Compound, Case, Method, Mo-O distance in the transition state (breaking bond) [Å], Magnitude of the transition state's imaginary frequency (rigid slab) [cm-1], Net Bader charge on the adsorbate in the transition state [e], Zero-point correction to the forward barrier [eV]
MoO2Cl2* dissociation to MoOCl2* + O* on B/Mo(110) with 23.2 B atoms/nm², A = 1.12 nm², rev-vdW-DF2, 2.78, 44, -1.21, 0.00